{"formula": "amorphous InGaZnO₄ (a-InGaZnO₄)", "case": "17 O atoms (those within 4 Å of the defect) at an O vacancy holding one H (charge -1; as H on metal; the missing O was bonded to 1 In, 1 Ga and 1 Zn; nearest metals In at 1.5 Å, Ga at 1.6 Å, Ga at 2.6 Å, Ga at 3.5 Å and Ga at 3.6 Å)", "xc": "r2SCAN", "remark": "not checked against measurements; a learned potential made the glass; the structure isn't a minimum in HSE06; metals trap two of the electrons, and in HSE06 such forms are almost never as stable as charge +1; without the cell's charged background, about 0.2 eV higher per unit of positive charge", "average defect-induced change in the initial-state O 1s binding energy of the same atoms [eV]": -0.21}